formula & symmetry & system & functional & remark & theoretical E$_g$^dir [eV] \\
\hline
PbSn4S5 & I4 & - & DFT-HSE06 & - & 0.550 \\
Cu2HgSiSeTe3 & Cm & (010) surface, 8.5 Å film & DFT-HSE06 & doubtful: the cells may differ in a second way, such as a distortion that only some of them made, so their differences needn't come from the stated change & 1.652 \\